Calculated properties

rev-vdW-DF2//r2SCAN+rVV10 predicts that the reaction Br* + H* → HBr(g) (recombinative desorption) at two neighbouring rebonded atoms at a step's foot (Si-Br and Si-H) on otherwise Cl-passivated Si(001)-2×1 surface with rebonded SB steps (A = 4.73 nm² per surface cell) (remark: r2SCAN+rVV10 missed its lab check on barriers; the saddle may be that of another motion) has an Ea of 2.63 eV, a barrier for the back reaction of the adsorbed products of 0.08 eV and an effective energy barrier including the desorption step (largest climb from any state to any later state) of 3.14 eV.
r2SCAN+rVV10 gives the reaction O-H* + Ru(EtCp)(dmpd) → O-Ru(dmpd)* + EtCpH (Ru(EtCp)(dmpd) = (2,4-dimethylpentadienyl)(ethylcyclopentadienyl)ruthenium) on methylated amorphous SiO2 with 2.8 × 10¹⁴ Si-CH3/cm² and 1.4 × 10¹⁴ OH/cm² (SiOCH model) (A = 1.45 nm² per cell) (remark: this method missed its lab check on barriers; one patch of a glass that a learned potential made; the slab may have a lower form) an activation barrier from the adsorbed state of 1.83 eV and a transition-state energy relative to the separated reactants of 0.87 eV.
r2SCAN+rVV10 predicts that the reaction Mo(C6H6)2 → C12H11Mo* + H* (by C-H scission) at a full inhibitor layer of (dimethylamino)trimethylsilane (bound by SiMe3(NMe2) → SiC5H14N* + ½ H2; 2.0 per nm²) on pristine W(110) (A = 1.48 nm² per cell) (remark: not checked against measurements; the inhibitors move aside, over an unknown barrier) has an activation barrier from the adsorbed state of 1.60 eV.
r2SCAN on r2SCAN+rVV10 geometries gives the reaction Si-O + H2O → Si-OH + H-O of one molecule with one Si-O bond in amorphous Hf2Si2O5N2 (at one 1.62 Å bond picked for a low transition state and for a low product, with the attacked Si bonded to 3 O and 1 N, and the leaving O to 2 Si at an angle of 132° to the bond) (remark: barely checked against measurements; a learned potential made the glass; other bonds change too; probably about 0.2 eV too low, to judge by coupled cluster on molecules; the search is unsure in glasses with a metal; includes the molecule's move from another atom, where it may react more easily) an Ea (from the molecule's lowest state next to the bond) of 1.72 eV.
rev-vdW-DF2//r2SCAN+rVV10 predicts that the etch step CH3Cl(g) → CH3 (on 1 O) + Cl (on 2 In) (CH3Cl breaking its C-Cl bond) on bare bixbyite In2O3(111) (1.78 nm² cell) (remark: not checked against measurements) has an activation energy from the adsorbed state of 1.51 eV, a transition-state energy relative to the separated reactants of 0.80 eV and a reverse activation barrier of 2.55 eV.
optB88-vdW//r2SCAN+rVV10 predicts that the reaction [C5H7O2]* + Mo(NtBu)2(NMe2)2 → NMe2* + [C5H7O2]Mo(NtBu)2(NMe2)* (Mo(NtBu)2(NMe2)2 = bis(tert-butylimido)bis(dimethylamido)molybdenum) at a full inhibitor layer of acetylacetone (enol) (bound by Hacac → C5H7O2* + ½ H2; 3.4 per nm²) on clean (100) surface of TiN (A = 1.78 nm² per cell) (remark: not checked against measurements; from a constrained structure, not a true saddle; its electronic state is in doubt) has an activation barrier from the adsorbed state of 5.32 eV.
RPBE//r2SCAN+rVV10 gives the reaction O-H* + MoF6 → O-MoF5* + HF (first ligand exchange) on hydroxylated monoclinic HfO2(-111) with 2.3 terminal and 2.3 bridging OH/nm² (A = 1.31 nm² per surface cell) (remark: r2SCAN+rVV10 missed its lab check on barriers; other bonds change too) an activation energy from the adsorbed state of 0.29 eV, a transition-state energy relative to the separated reactants of 0.05 eV and a barrier for the back reaction of the adsorbed products of 0.57 eV.
r2SCAN+rVV10 gives the etch step XeF2(g) → F (on 2 Al) + XeF (on 1 Ru) (XeF2 breaking its Xe-F bond) on adsorbate-free RuAl(110) (surface area of 1.00 nm² per cell) (remark: not checked against measurements; no saddle was found; r2SCAN+rVV10's magnetism here may be an artefact) an ETS − EIS of 0.00 eV.
optB88-vdW//r2SCAN+rVV10 gives the reaction Mo(CO)6 → Mo(CO)5* + CO on a-InGaZnO4 (6.9 OH/nm²) (A = 1.16 nm² per cell) (remark: r2SCAN+rVV10 missed its lab check on barriers; one patch of a glass that a learned potential made; the slab has a lower form) an activation barrier from the adsorbed state of 1.14 eV and a transition-state energy relative to the separated reactants of 0.23 eV.
rev-vdW-DF2//r2SCAN+rVV10 gives the reaction SiH3(g) + Cl* → SiH3Cl(g) (abstraction by a radical) at a surface Ge atom next to Ge on Si(001) surface with a 2×1 surface unit cell and Cl termination (A = 2.36 nm² per surface cell) (remark: r2SCAN+rVV10 missed its lab check on barriers; a barrierless path may exist) an activation energy from the adsorbed state of -0.02 eV, a transition-state energy relative to the separated reactants of -0.22 eV, a barrier for the back reaction of the adsorbed products of 1.10 eV and an effective energy barrier including the desorption step (largest climb from any state to any later state) of 0.26 eV.
r2SCAN+rVV10 predicts that the reaction In(CH3)3(g) → In(CH3)2* + CH3* (dissociative adsorption; In(CH3)2 goes to the P atom and CH3 to the Ga atom) at the two atoms of one dimer (bare Ga and bare P) on clean GaP(001)-2×4 with mixed dimers (2.36 nm² cell) (remark: this method missed its lab check on barriers; a lower path may exist; no saddle was found) has an Ea from the start of the path of 0.00 eV.
r2SCAN+rVV10 predicts that the reaction [C5H7O2]* + Ru(EtCp)2 → EtCp* + [C5H7O2]Ru(EtCp)* (Ru(EtCp)2 = bis(ethylcyclopentadienyl)ruthenium) at a full inhibitor layer of acetylacetone (enol) (bound by Hacac + OH* → C5H7O2* + H2O; 3.1 per nm²) on a-Ta2O5 (4.7 OH/nm²) (A = 1.27 nm² per cell) (remark: not checked against measurements; a higher saddle may lie on the way; crowded by its periodic images; from a constrained structure, not a true saddle; one patch of a glass that a learned potential made; the constraint may raise the top; the slab has a lower form) has an activation barrier from the adsorbed state of 4.31 eV.
ωB97M-V//r2SCAN+rVV10 gives the reaction N-H* + Ru(EtCp)2 → N-Ru(EtCp)* + EtCpH (Ru(EtCp)2 = bis(ethylcyclopentadienyl)ruthenium) at a full inhibitor layer of 2,2,6,6-tetramethyl-3,5-heptanedione (enol) (bound by Hthd + NH2* → C11H19O2* + NH3; 1.7 per nm²), less one molecule per cell, on amorphous Si3N4 with 4.3 NH2 and 4.3 NH per nm² (1.16 nm² cell) (remark: not checked against measurements; crowded by its periodic images; its edge-sharing tetrahedra may be unusually reactive; one patch of a glass that a learned potential made; the reference layer relaxed to a lower form; the slab has a lower form) an activation barrier from the adsorbed state of 3.02 eV.
RPBE//r2SCAN+rVV10 predicts that the reaction NH3(g) + CH3* → NH2* + CH4(g) (exchange with a surface group; the molecule's H atom bonds to the surface group's C atom, and the rest of the molecule stays on the surface) at a surface Ga atom on otherwise hydrogen-covered GaN (0001) face with a single Sc atom incorporated at the closest equivalent outermost-layer site not directly bonded to the reaction center (three-quarters of the surface atoms H-terminated, an adjacent Ga among them, A = 1.05 nm² per cell) (remark: not checked against measurements; the barrier may be largely the molecule's release from another site; the surface rearranged as it relaxed) has an activation energy from the adsorbed state of 1.62 eV, a transition-state energy relative to the separated reactants of 1.32 eV and a barrier for the back reaction of the adsorbed products of 0.34 eV.
RPBE//r2SCAN+rVV10 gives the reaction SiH2Cl* → SiHCl* + H* (decomposition of an adsorbed fragment; the group's H moves to a surface Si atom that is three or more bonds from its site, and its Si atom bonds to a surface C atom that is two bonds from its site) at the two atoms of one dimer (Si-SiH2Cl and Si-Cl) on otherwise clean Si(001)-2×1, with one C atom in the nearest like top site that isn't bonded to the site (2.36 nm² cell) (remark: r2SCAN+rVV10 missed its lab check on barriers; a lower path may exist; the reference surface relaxed to a lower form) an Ea of 1.54 eV and a barrier for the reverse reaction of 1.73 eV.
rev-vdW-DF2//r2SCAN+rVV10 gives the ligand transfer F* + In(CH3)3 → CH3* + InF(CH3)2, which hands CH3 to a top Zn atom (originally bonded to 4 F and 1 O) on fluorinated wurtzite ZnO(10-10) with 11.9 F/nm² (surface area of 1.34 nm² per cell) (remark: r2SCAN+rVV10 missed its lab check on barriers; a higher saddle may lie on the way; the barrier may be largely the molecule's release from another site; the surface is metastable, as it has a lower form) an activation energy from the adsorbed state of 0.38 eV, a transition-state energy relative to the separated reactants of -0.37 eV, an ETS − E_products(ads) of 0.83 eV and an overall activation barrier including product desorption (maximum energy increase from any state to a subsequent one) of 1.37 eV.
optB88-vdW//r2SCAN+rVV10 gives the reaction 2 CH3S* → (CH3S)2 at a full inhibitor layer of methanethiol (bound by MeSH → CH3S* + ½ H2; 6.1 per nm²) on pristine Cu(111) (A = 1.48 nm² per cell) (remark: r2SCAN+rVV10 missed its lab check on layers' densities and losses) an Ea of 1.49 eV, a ΔE_rxn to the adsorbed products of 1.46 eV, an overall reaction energy to the desorbed, non-interacting products of 2.28 eV and an E_des of the gaseous product of 0.83 eV.
RPBE//r2SCAN+rVV10 gives the reaction HfCp2Me2 → Hf(C5H5)2Me* + Me* (HfCp2Me2 = bis(cyclopentadienyl)dimethylhafnium) on pristine Pt(111) (A = 1.07 nm² per cell) (remark: r2SCAN+rVV10 missed its lab check on barriers; a lower path may exist; a lower, reacted state exists; its electronic state is in doubt) an activation barrier from the adsorbed state of 0.45 eV.
rev-vdW-DF2//r2SCAN+rVV10 gives the reaction O-H* + HfCp2Cl2 → O-Hf(C5H5)Cl2* + CpH (HfCp2Cl2 = dichlorobis(cyclopentadienyl)hafnium) on Cu2O(100) with a bridging OH density of 5.6 nm⁻², as a model of the native oxide on Cu (A = 1.43 nm² per cell) (remark: r2SCAN+rVV10 missed its lab check on barriers) an activation barrier from the adsorbed state of 1.30 eV and a transition-state energy relative to the separated reactants of 0.36 eV.
optB88-vdW//r2SCAN+rVV10 predicts that the reaction aniline → NHPh* + H* (by N-H scission) on Ru(0001), with a full layer of H in fcc hollows (1.01 nm² cell) (remark: r2SCAN+rVV10 missed its lab check on barriers) has an activation barrier from the adsorbed state of 2.04 eV and a transition-state energy relative to the separated reactants of 1.23 eV.
r2SCAN+rVV10 predicts that the reaction Al-O + H2O → Al-OH + H-O of one molecule with one Al-O bond in MgAl2O4 glass (for one 1.83 Å Al–O bond chosen for its low-energy transition state, attacked Al coordinated by 4 O, leaving O by 3 Al, Al–O–Al angles 112° and 131° to that bond) (remark: barely checked against measurements; a learned potential made the glass; other bonds change too; probably about 0.2 eV too low, to judge by coupled cluster on molecules; the search is unsure in glasses with a metal) has an Ea (from the molecule's lowest state next to the bond) of 0.10 eV.
HSE06-D3(BJ)//r2SCAN+rVV10 predicts that the reaction OH* + aniline → NHPh* + H2O (surface group's replacement) on hydroxylated monoclinic ZrO2(-111) with 4.5×10¹⁴ cm⁻² bridging OH groups (A = 1.33 nm² per surface cell) (remark: not checked against measurements; the barrier may be largely the molecule's release from another site; the product isn't quite the equation's) has an activation energy from the adsorbed state of 0.19 eV, a transition-state energy relative to the separated reactants of -1.37 eV, a barrier for the back reaction of the adsorbed products of 0.03 eV and an effective energy barrier including the desorption step (largest climb from any state to any later state) of 1.38 eV.
rev-vdW-DF2//r2SCAN+rVV10 gives the reaction O-AlMe(OiPr)* → O-AlMe(OH)* + MeCH=CH2 (alkene elimination; following O-H* + AlMe2(OiPr) → O-AlMe(OiPr)* + CH4; the grafted Al is bonded to one O and one OH of the surface) on hydroxylated α-Al2O3(0001), with 15.3 bridging OH per nm² (1.37 nm² cell) (remark: not checked against measurements) an Ea of 2.02 eV and a barrier for the back reaction of the adsorbed products of 1.59 eV.
r2SCAN+rVV10 gives the reaction C5H13O2Si* + H2O → C5H14O3Si + H* at a full inhibitor layer of trimethoxy(propyl)silane (bound by Si(nPr)(OMe)3 → SiC5H13O2* + CH2O* + ½ H2; 2.0 per nm²) on pristine Mo(110) (A = 1.54 nm² per cell) (remark: this method missed its lab check on layers' densities and losses; a higher saddle may lie on the way; a lower path may exist) an activation barrier from the adsorbed state of 2.12 eV and a transition-state energy relative to the separated reactants of 1.52 eV.
r2SCAN+rVV10 gives the reaction 2 N (adatoms) → N2(g) (desorption of a group V dimer) at two adatoms in neighbouring hollows (bare N and bare N) on clean GaN(0001) with N adatoms, strained by +3.0% in its plane (not counting the cost of moving one adatom there from the 2×2 pattern, 1.11 nm² cell) (remark: not checked against measurements; a spin crossing wasn't calculated; the surface rearranged as it relaxed) an Ea of 2.92 eV.